Simulation summary

transition-state theory on rev-vdW-DF2//r2SCAN+rVV10 predicts that the reaction N-H* + Si2H6 → N-SiH2(SiH3)* + H2 on amorphous Si$_2$N$_2$O (1.7 NH$_2$/nm², 3.4 OH/nm², 3.4 NH/nm²) (1.18 nm² periodic slab, gas held at 10 Pa) (remark: this method missed its lab check on sticking probabilities; its edge-sharing tetrahedra may be unusually reactive; one patch of a glass that a learned potential made; the slab has a lower form; with estimated vibrations) has a log10(r$_{net}$ / s⁻¹) per site at 150 °C, competing reactions neglected of -13.3, a log10(r$_{net}$ / s⁻¹) per site at 250 °C, competing reactions neglected of -10.9, a log10(r$_{net}$ / s⁻¹) per site at 350 °C, competing reactions neglected of -9.2 and a log10(r$_{net}$ / s⁻¹) per site at 450 °C, competing reactions neglected of -8.0.